Ba3TiMoO8 [R3m], neutral Ba vacancy (10-fold site), 26-atom cell
functional: DFT-PBEsol
mean outward relaxation of the nearest neighbours around the defect: 0.034 Å
largest displacement of a host atom: 0.151 Å